Computed values

[DFT (r2SCAN)] V_O with added F near the a-Al2O3/a-InGaZnO4 interface, 5.1 Å into the a-Al2O3 from interface 2 (remark: one site in one model; not checked against measurements): binding energy with respect to atomic F (positive = exothermic binding), q = +1 → +1 = 6.91 eV